{"formula": "Mg2NiAl", "sg": "P6_3/mmc", "case": "uniaxial ε_[1-100] = +1.5%, ε⊥ = 0", "xc": "AM05", "near-Fermi-level density of states (DOS, window half-width ≈ 0.2 eV) [states/eV per atom]": 0.357}
{"formula": "Li2PbSnS2Se2", "sg": "P-42m", "case": "P2 order with 67% unlike pairs", "xc": "r2SCAN+rVV10", "calculated band gap [eV]": 2.0}
{"formula": "CaGaIn", "sg": "P6_3/mmc", "xc": "GGA-PBEsol", "near-Fermi-level density of states (DOS, window half-width ≈ 0.4 eV) [states/eV per atom]": 0.407}
{"formula": "Mg3Hg2Se5", "sg": "I-4m2", "case": "+1.5% biaxial strain in the (001) plane, other dimensions held", "xc": "HSE06", "avg. NN distance rNN [angstrom]": 2.632, "min. Se–1NN distance [angstrom]": 2.604, "longest Se bond length in the first coordination shell [angstrom]": 2.694}
{"formula": "2H-copper gallium oxide", "case": "uniaxial ε_[0001] = +2%, ε⊥ = 0", "observed": "unstrained CuGaO2 (phase not stated): optical gap 3.6 eV (direct absorption edge, at F and L points)", "xc": "GGA-PBEsol", "calculated band gap [eV]": 0.8}
{"formula": "NiAg4Al5", "sg": "P3m1", "case": "under biaxial strain of -3% in the (0001) plane, other dimensions fixed", "xc": "v2-sregTM", "near-Fermi-level density of states (DOS, window half-width ≈ 0.2 eV) [states/eV per atom]": 0.363}
{"formula": "Pt2Ni2AgRu3", "sg": "P1", "xc": "r²SCAN", "remark": "doubtful: the average over energy may be far from the value at the Fermi level itself, and can even change the other way", "near-Fermi-level density of states (DOS, window half-width ≈ 0.4 eV) [states/eV per atom]": 1.289}
{"formula": "potassium cyanamide (K2CN2)", "sg": "I4/mmm", "xc": "SevenNet-0 (machine-learned potential)", "cell volume per atom [Å3/atom]": 24}
{"formula": "ScSb3Se4TeS", "sg": "Pm", "xc": "rev-vdW-DF2", "remark": "doubtful: the gap is so narrow that the bands may be inverted", "hole eff. mass (directional harmonic avg.) [m0]": 0.177}
{"formula": "ordered Ta0.5Nb0.5As", "sg": "P3m1", "xc": "PET-MAD-S 1.6 (machine-learned potential)", "lowest optical phonon frequency at Γ (imaginary shown as negative) [cm⁻¹]": -42.41}
{"formula": "ScTiHfN", "sg": "P-3m1", "xc": "TPSS", "remark": "doubtful: it includes the strain energy of another functional's geometry", "formation energy per atom [eV per atom]": -0.9}
{"formula": "CuBi2PtO6", "sg": "R3", "xc": "WC", "remark": "doubtful: it includes the strain energy of another functional's geometry", "formation energy per atom [eV per atom]": -0.9}